According to LDA, polar orthorhombic (Pca21) Hf0.5Zr0.5O2 with Sc on 6.25% of the cation sites, compensating vacancies on 1.56% of the O sites and uncompensated vacancies on 1.56% of the O sites (stress-free, one quasi-random Hf15Zr15Sc2O62 cell, lowest unconstrained path found for polarization reversal in 32 formula units) (remark: not checked against measurements; its saddle is one of uniform reversal; a path that begins at a vacancy wasn't tried) has a switching barrier of 31.7 meV per formula unit.
According to r²SCAN, Lu- and Nb-codoped o-ZrO₂ (Pca2₁), Lu at 12.5% and Nb at 12.5% of the cation sublattice (zero stress, one Zr₂₄Lu₄Nb₄O₆₄ SQS supercell, coherent switching, oxygen moving across the cation planes, Pbcm pathway) (remark: not checked against measurements) has a switching barrier of 133.9 meV per formula unit, an energy of the reversed state relative to the start, with the dopants left in place of 0.1 meV per formula unit and a spontaneous polarization (half the charge switched along c) of 68.2 μC/cm².
According to r2SCAN+rVV10, wurtzite GaN with Hf on 6.25% of the cation sites and compensating vacancies on 2.08% of the cation sites (stress-free, one quasi-random Ga44Hf3N48 cell, lowest unconstrained path found for polarization reversal in 48 formula units) (remark: not checked against measurements) has a switching barrier of 105.5 meV per formula unit.
At the r²SCAN level, Ti-substituted Pca2₁ Hf₀.₅Zr₀.₅O₂, 6.25% of cation sites (ε = -3% (biaxial), (001) film, Hf₁₅Zr₁₅Ti₂O₆₄ SQS supercell, uniform P reversal, oxygen moving across the cation planes via a Pbcm structure) (remark: not checked against measurements) shows a switching barrier of 106.3 meV per formula unit, an energy of the reversed state relative to the start, with the dopants left in place of 0.6 meV per formula unit and a spontaneous polarization (half the charge switched along c) of 65.2 μC/cm².
At the LDA level, Ge-substituted Pca2₁ Hf₀.₅Zr₀.₅O₂, 6.25% of cation sites ((111) film, +2% biaxial strain, one Hf₁₅Zr₁₅Ge₂O₆₄ SQS, lowest-barrier unconstrained switching path found, 32 f.u.) (remark: not checked against measurements) shows a switching barrier of 18.6 meV per formula unit.
At the GGA-PBEsol level, Te-substituted Pca2₁ HfO₂, 6.25% of cation sites (stress-free, one Hf₃₀Te₂O₆₄ SQS, homogeneous ferroelectric reversal along the tetragonal-mediated path) (remark: not checked against measurements; the tetragonal structure is distorted) shows a switching barrier of 95.9 meV per formula unit, an energy of the reversed state relative to the start, with the dopants left in place of 2.2 meV per formula unit and a spontaneous polarization (half the charge switched along c) of 50.3 μC/cm².
According to HSE06 on r2SCAN+rVV10 geometries, polar o-ZrO₂ with 6.25% of the cations replaced by Sc and 1.56% of the O sites left vacant as compensation (-1% biaxially strained (001) film, disorder represented by a single Zr₃₀Sc₂O₆₃ SQS, concerted polarization flip, polar and spacer layers exchanging roles) (remark: not checked against measurements) has a switching barrier of 35.7 meV per formula unit.
At the GGA-PBEsol level, polar orthorhombic (Pca21) HfO₂ ((001) film, biaxial strain ε = -3%, lowest-lying unconstrained +P to −P path found, 32 f.u.) (remark: not checked against measurements; the path passes a structure below both polar states) shows a switching barrier of 29.2 meV per formula unit.
At the r2SCAN+rVV10 level, Pca2₁ HfO₂ with Zr on 75% of cation sites, the dopants filling neighbouring cation planes one after another along a (no applied stress, Zr₂₄Hf₈O₆₄ supercell, polarization reversed uniformly by way of the tetragonal phase) (remark: not checked against measurements) shows a switching barrier of 51.5 meV per formula unit, an energy of the reversed state relative to the start, with the dopants left in place of 0.0 meV per formula unit and a spontaneous polarization (half the charge switched along c) of 53.8 μC/cm².
According to r²SCAN, polar orthorhombic (Pca21) ZrO2 with Sr on 6.25% of the cation sites and compensating vacancies on 3.12% of the O sites, with the dopants filling adjacent cation planes in turn, normal to the polar phase's c axis (stress-free, Zr30Sr2O62 cell, uniform polarization reversal with the polar and spacer layers swapping roles) (remark: not checked against measurements) has a switching barrier of 68.5 meV per formula unit, an energy of the reversed state relative to the start, with the dopants left in place of 54.0 meV per formula unit and a spontaneous polarization (half the charge switched along c) of 42.9 μC/cm².
At the LDA level, Y/F co-substituted polar orthorhombic HfO₂, Y at 3.12% of the cation sublattice and F at 1.56% of the anion sublattice (zero stress, single Hf₃₁YO₆₃F SQS cell, homogeneous polarization switching with polar and spacer layers interchanged) (remark: not checked against measurements; another path to the same state is lower) shows a switching barrier of 137.7 meV per formula unit.
According to r²SCAN, polar o-ZrO₂ (Pca2_1) with a cation sublattice that is 6.25% Mo and 3.12% vacant, the vacancies compensating the Mo (zero stress, single Zr₂₉Mo₂O₆₄ SQS cell, homogeneous polarization switching with polar and spacer layers interchanged) (remark: not checked against measurements; the saddle didn't fully converge; another path to the same state is lower) has a switching barrier of 63.3 meV per formula unit.